Calculated properties

- Hg2SiTe4 [I-4]: r2SCAN+rVV10 E$_b$ (hydrogenic donor) 5.7 meV, donor Bohr radius 72.1 Å, static permittivity ε$_s$ in the screened Coulomb potential of a point charge 17.3
- beta-PbO2 [P42/mnm], no spin: r²SCAN theoretical band-gap energy 0.00 eV [lab value: PbO2 (β, P42/mnm): optical gap 1.7 eV]
- TaGe [Pnma], (210) surface: r²SCAN WF 4.41 eV
- Ba4PtO6 [R-3c]: HSE theoretical band-gap energy 3.40 eV
- trigonal As2 K2 Pt1 Se6 [#147]: DD-r2SCANH with spin-orbit coupling DD-r2SCANH minimum direct gap minus fundamental gap 0.43 eV
- tetragonal Ag2 Al1 Ga1 S4 [#82]: r2SCANh formation energy -0.81 eV per atom
- tetragonal Rh1 Zr3 [#121]: r²SCAN crystallographic density D$_x$ 7.57 g/cm3, formation energy ΔE$_{cp}$ relative to the most competing phases 1 meV/atom, cohesive energy 6.07 eV per atom, DOS(E$_F$) 1.13 per eV per atom [lab value: Rh1 Zr3 (amorphous): density 7.53 g/cm³ (melt-spun metallic glass, nominal composition)]
- monoclinic Bi1 Te5 Y5 [#8]: r2SCAN+rVV10 bulk modulus B 51 GPa
- barite-type strontium sulfate: HSE theoretical band-gap energy 8.09 eV
- CrGeSbO6 [P42nm]: r2SCAN+U crystallographic density D$_x$ 6.15 g/cm3, formation energy ΔE$_{cp}$ relative to the most competing phases -1 meV/atom
- Pb5Te4Se [R-3m]: vdW-DF-cx formation energy -0.40 eV per atom
- rhombohedral Al1 Cu1 P2 Se6 [#146]: HSE06+D3 net magnetization 0.00 μ_B/atom
- monoclinic Ag2 In2 S5 Zn1(20$\bar{1}$) [#5]: r²SCAN surface energy per unit area 0.49 J/m²
- cubic Ir7 Ti1 [#225]: r²SCAN formation energy -0.41 eV per atom
- hexagonal Ge3 Ti3 V2(0001) [#193]: r²SCAN surface energy per unit area 1.94 J/m²
- cubic Cd4 Pd1 [#229]: r²SCAN formation energy -0.18 eV per atom